Simulation summary

Hg3Zn3Se3STe2 (space group Cm) | PBEsol | energy of formation: -0.3 eV/atom